* 4H-SiC [#186], manganese-on-silicon substitution, in its lowest form at each charge: HSE06 (remark: a doubtful electronic state; it may have changed its form; not checked against measurements) change in formation energy at -1% strain under uniaxial stress along [100] (charge -1, Fermi level at the valence band top) -54 meV